DFT results

| formula | symmetry | functional | result |
|---|---|---|---|
| Be2Sn2AsP3 | C2 | HSE | computed least direct gap 1.59 eV |
| Ga$_6$Fe$_6$Nd | Immm | r²SCAN | density 7.88 g/cm³; energy above competing phases 38 meV/atom; states at Fermi level 0.52 per eV per atom |
| CrLi$_2$F$_6$ | P4$_2$/mnm | HSE | highest vibration at Γ, without the longitudinal shift, in HSE06 717 cm⁻¹; strength of the strongest infrared line in HSE06 1115 km/mol per formula unit; strength per volume of all the infrared lines in HSE06 38.27 km/mol per Å³; share of the strongest infrared line in the strength of all, in HSE06 31 %; frequency of the strongest infrared line in HSE06 570 cm⁻¹ |
| CsHg2Br5 | P21/m | G0W0 from r2SCAN (with r2SCAN's spin-orbit coupling added) | computed least direct gap by G0W0 with spin-orbit coupling 3.83 eV; computed excess of the least direct gap over the band gap by G0W0 with spin-orbit coupling 0.00 eV |
| alpha-germanium(IV) nitride | - | r²SCAN | lattice thermal conductivity in its best direction at 300 K by the Boltzmann equation in r2SCAN 59.13 W/(m K) |
| zinc blende magnesium sulphide | - | Slack's formula on r2SCAN's elastic constants | lattice thermal conductivity at 300 K by Slack's formula 6.1 W/(m K) |
| (110) Nb$_3$YO$_9$ surface | Pmc2$_1$ | r²SCAN | surface energy 0.95 J/m² |
| Ni$_{13}$Co$_3$ | Im$\bar{3}$m | r2SCAN+rVV10 | net moment 0.94 μB per atom |
| Al$_3$ZnCa | I4mm | r²SCAN | resistivity at 300 K of a square wire 8 nm wide in r2SCAN, with any correction for spin-orbit coupling 25.7 μΩ cm; Drude lifetime of the electrons at 300 K in r2SCAN, with any correction for spin-orbit coupling 20.0 fs; phonon-limited resistivity at 77 K by Ziman's formula in r2SCAN, with any correction for spin-orbit coupling 1.25 μΩ cm; plasma energy in r2SCAN, with any correction for spin-orbit coupling 4.80 eV; rise of the phonon-limited resistivity with temperature at 300 K in r2SCAN, with any correction for spin-orbit coupling 0.386 % per K; ratio of the highest to the lowest resistivity by direction in r2SCAN, with any correction for spin-orbit coupling 4.90 |
| (112) YAgCs$_2$Br$_6$ surface | I4/m | r²SCAN | surface energy 0.19 J/m² |
| Fe2Mo3O12 | Pbcn | r2SCAN+U | lowest optical vibration 17 cm⁻¹ |
| (100) BeHg$_4$S$_5$ surface | I$\bar{4}$ | r²SCAN | ionization potential 5.79 eV |
| Cd$_2$HgTe$_3$ | Cc | strained cells' stresses (r2SCAN+rVV10) | longitudinal modulus, as AMSET was given it 61 GPa |
| Ir$_3$Mg | P6$_3$/mmc | r²SCAN | net moment 0.00 μB per atom |
| In$_3$Pt$_{12}$Mn | Im$\bar{3}$m | r²SCAN | energy of formation -0.44 eV per atom |
| (001) Al$_2$Fe$_5$B surface | I4/mcm | r²SCAN | surface energy 1.71 J/m² |
| FeLiSi | P2$_1$/m | r²SCAN | shear modulus 43 GPa; Young's modulus 103 GPa |
| CrB-type VB | Cmcm | r²SCAN | resistivity at 300 K of a square wire 8 nm wide in r2SCAN, with any correction for spin-orbit coupling 22.2 μΩ cm; Drude lifetime of the electrons at 300 K in r2SCAN, with any correction for spin-orbit coupling 28.2 fs; phonon-limited resistivity at 77 K by Ziman's formula in r2SCAN, with any correction for spin-orbit coupling 0.36 μΩ cm; plasma energy in r2SCAN, with any correction for spin-orbit coupling 4.15 eV; rise of the phonon-limited resistivity with temperature at 300 K 0.494 % per K; ratio of the highest to the lowest resistivity by direction in r2SCAN, with any correction for spin-orbit coupling 1.52 |
| In$_2$ZnSe$_2$S$_2$ | P$\bar{4}$2m | DD-r2SCANH with spin-orbit coupling | excess of the least direct gap over the band gap by DD-r2SCANH 0.00 eV |
| AsS2 | P21 | derived from AMSET without the carriers' screening of phonons (r2SCAN's bands fitted to HSE06's, with spin-orbit coupling), and from the phonons' Boltzmann equation (r2SCAN+rVV10) | peak figure of merit with holes at 600 K for the lattice scaled from 300 K 0.3 |
| Sr2CaWO6 | I4/m | r²SCAN | energy of formation -3.05 eV per atom |
| Bi$_2$NiZr$_6$ | P$\bar{6}$2m | Eliashberg theory (on r2SCAN's linear response, with PBEsol's spin-orbit correction) | Sommerfeld coefficient γ in r2SCAN, with any correction for spin-orbit coupling 22.74 mJ/(mol K²); superconducting temperature by anisotropic Eliashberg theory in r2SCAN, with any correction for spin-orbit coupling 0.8 K; electron-phonon coupling λ 0.45; superconducting temperature by isotropic Eliashberg theory 0.6 K; London penetration depth without defects in r2SCAN, with any correction for spin-orbit coupling 79 nm; coherence length without defects 507.4 nm |
| BaCa$_2$As$_2$O$_8$ | R$\bar{3}$ | HSE | volume 13.6 Å³ per atom |
| Sr2AuTaO6 | P21/m | r²SCAN | density 7.60 g/cm³; energy above competing phases 72 meV/atom; cohesive energy 5.69 eV/atom |